Computed values

With r2SCAN meta-GGA, we obtain for Ba₃MgMn₂O₆ (space group C2) a net moment of 0.00 μB per atom.

With PBE0, we obtain for matlockite-type SrBrF (space group P4/nmm) a calculated band gap of 7.11 eV.

With r2SCAN meta-GGA, we obtain for Cu2S (space group Fm-3m) a net moment of 0.00 μB per atom.

Calculations on CeCrO2N (space group Pnma) with a study of an altermagnet's splitting in HSE06 (with r²SCAN's k-mesh correction) (remark: from a coarse k-mesh) yield a mean altermagnetic splitting in HSE06 of 0.041 eV.

With r2SCAN meta-GGA, we obtain for Cs2CaLaBr6 (space group R3m) a volume of 39.2 Å³ per atom.

Calculations on Rb4N5(N3)I2 (space group Pmm2) with r²SCAN+rVV10 yield a density of 3.29 g/cm³, an energy above competing phases of 106 meV/atom and a cohesive energy of 3.72 eV/atom.

With r2SCAN meta-GGA, we obtain for MgCo₅Al₄ (space group C2/m) a net moment of 0.00 μB per atom.

With r2SCAN meta-GGA, we obtain for Ta₂CuSnAs₄ (space group I4̄2m) a density of 7.10 g/cm³, an energy above competing phases of 538 meV/atom, a cohesive energy of 4.18 eV/atom and a states at Fermi level of 0.56 per eV per atom.